Calculated properties

DFT-r2SCAN gives Mo3Ni2N in P4132 (r2SCAN structure) a product ρλ of resistivity and mean free path (constant mean free path) of 40.7 ×10⁻¹⁶ Ω m².
LAK predicts that orthorhombic Sr2Pd in Pnma (r2SCAN cell and atomic positions, with c > a > b) has a product ρλ of resistivity and mean free path (constant mean free path, along a) of 42.0 ×10⁻¹⁶ Ω m², a product ρλ of resistivity and mean free path (constant mean free path, along b) of 50.2 ×10⁻¹⁶ Ω m², a product ρλ of resistivity and mean free path (constant mean free path, along c) of 35.2 ×10⁻¹⁶ Ω m² and a product ρλ of resistivity and mean free path (constant mean free path, from the conductivity's mean over directions) of 41.6 ×10⁻¹⁶ Ω m².
LAK gives Heusler YPd2Pb in Fm-3m (r2SCAN lattice parameters and atomic positions) (remark: the lattice has imaginary phonons at 295 K in one or more functionals) a product ρλ of resistivity and mean free path (constant mean free path) of 13.4 ×10⁻¹⁶ Ω m².
r2SCAN + spin-orbit coupling predicts that phi-AgIn2 (remark: not checked against measurements) has a product ρλ of resistivity and mean free path (constant mean free path, along a) of 9.63 ×10⁻¹⁶ Ω m², a product ρλ of resistivity and mean free path (constant mean free path, along c) of 9.79 ×10⁻¹⁶ Ω m² and a product ρλ of resistivity and mean free path (constant mean free path, averaged over directions) of 9.68 ×10⁻¹⁶ Ω m².
TASK gives NiSi in Pmmn (with the a axis shorter than b) (remark: not checked against measurements) a product ρλ of resistivity and mean free path (constant mean free path, along a) of 14.8 ×10⁻¹⁶ Ω m², a product ρλ of resistivity and mean free path (constant mean free path, along b) of 16.6 ×10⁻¹⁶ Ω m², a product ρλ of resistivity and mean free path (constant mean free path, along c) of 11.5 ×10⁻¹⁶ Ω m² and a product ρλ of resistivity and mean free path (constant mean free path, averaged over directions) of 14.0 ×10⁻¹⁶ Ω m².
r2SCAN + spin-orbit coupling predicts that V2CAs in P63/mmc (r2SCAN structure) has a product ρλ of resistivity and mean free path (constant mean free path, along a) of 13.5 ×10⁻¹⁶ Ω m², a product ρλ of resistivity and mean free path (constant mean free path, along c) of 9.10 ×10⁻¹⁶ Ω m² and a product ρλ of resistivity and mean free path (constant mean free path, from the conductivity's mean over directions) of 11.6 ×10⁻¹⁶ Ω m².
r2SCAN + spin-orbit coupling gives rhombohedral Sr3Au2 in R-3 (r2SCAN lattice parameters and atomic positions) a product ρλ of resistivity and mean free path (constant mean free path, along a) of 53.5 ×10⁻¹⁶ Ω m², a product ρλ of resistivity and mean free path (constant mean free path, along c) of 34.7 ×10⁻¹⁶ Ω m² and a product ρλ of resistivity and mean free path (constant mean free path, from the conductivity's mean over directions) of 45.3 ×10⁻¹⁶ Ω m².
LAK predicts that hexagonal La10Si8O3 in P6/mmm (r2SCAN lattice parameters and atomic positions) has a product ρλ of resistivity and mean free path (constant mean free path, along a) of 40.0 ×10⁻¹⁶ Ω m², a product ρλ of resistivity and mean free path (constant mean free path, along c) of 33.1 ×10⁻¹⁶ Ω m² and a product ρλ of resistivity and mean free path (constant mean free path, from the conductivity's mean over directions) of 37.4 ×10⁻¹⁶ Ω m².